First-principles data

formula & symmetry & system & theory & remark & result \\
\hline
In3Se4 & #166 & -3.6% uniaxial strain parallel to [1-100] & r2SCAN+D3(BJ) & - & N(E) within ~0.2 eV of EF 0.157 states/eV per atom; elastic strain energy 8.777 meV/atom; stress along the uniaxial loading direction (positive for tension) -3.018 GPa \\
CoNi2Si4 & #166 & lattice fixed to that of PtNi2Si4 & SCAN+rVV10 & - & N(E) within ~0.2 eV of EF 0.395 states/eV per atom \\
PbSnZn2S4 & #160 & - & DFT-PBEsol & - & N(E) within ~0.2 eV of EF 0.083 states/eV per atom \\
Y3PdZn2 & P4/mmm & +2.4% uniaxial strain along [001] & DFT (LDA) & - & N(E) within ~0.2 eV of EF 0.743 states/eV per atom \\
NbMoCu3Al3 & #25 & +1.2% uniaxial strain parallel to [001] & DFT-r2SCAN & - & N(E) within ~0.2 eV of EF 0.530 states/eV per atom; elastic strain energy 0.628 meV/atom; stress along the uniaxial loading direction (positive for tension) 1.112 GPa \\
Sc2FeAl4Sn2 & #139 & - & HSEsol & - & N(E) within ~0.2 eV of EF 0.236 states/eV per atom; Voigt–Reuss–Hill shear modulus 49.08 GPa; Young's modulus (Voigt–Reuss–Hill average) 125.9 GPa; stiffness matrix element C11 194.1 GPa; stiffness matrix element C12 47.80 GPa; stiffness matrix element C13 48.43 GPa \\
Ta2W5 & #12 & (001) plane strained biaxially by +1% & DFT-PBEsol & - & N(E) within ~0.2 eV of EF 0.407 states/eV per atom; elastic strain energy 4.795 meV/atom; average in-plane normal stress (+ tensile, − compressive) 4.788 GPa \\
BaSr2Cu4 & #71 & - & DFT-PBEsol & - & N(E) within ~0.2 eV of EF 0.528 states/eV per atom \\
W2In2C & #194 & - & WC & - & N(E) within ~0.2 eV of EF 0.519 states/eV per atom \\
Mn4Sb2AsP & P-3m1 & - & DFT-r2SCAN & - & N(E) within ~0.2 eV of EF 0.302 states/eV per atom; spin polarization ratio near the Fermi energy 9.79 %; Voigt–Reuss–Hill shear modulus 34.41 GPa; Young's modulus (Voigt–Reuss–Hill average) 90.47 GPa; stiffness matrix element C11 126.2 GPa; stiffness matrix element C12 59.48 GPa \\
CuAgSn6 & #148 & - & DFT-HSE06 & - & N(E) within ~0.2 eV of EF 0.404 states/eV per atom \\
BaSrCo4C4 & I422 & - & DFT-r2SCAN & - & N(E) within ~0.2 eV of EF 0.485 states/eV per atom \\
Zr3WSe6 & #148 & - & N12 & - & N(E) within ~0.2 eV of EF 0.651 states/eV per atom \\
PtNb2S6 & #12 & - & TM & - & N(E) within ~0.2 eV of EF 0.145 states/eV per atom \\
Mn3Fe2Ni2 & #44 & at 10 GPa & DFT-PBEsol & doubtful & N(E) within ~0.2 eV of EF 1.191 states/eV per atom; spin polarization ratio near the Fermi energy 8.47 %; maximum atom-resolved spin moment 1.648 Bohr magnetons \\
Hf8Zn & #139 & at 1 GPa & GAM & - & N(E) within ~0.2 eV of EF 0.952 states/eV per atom \\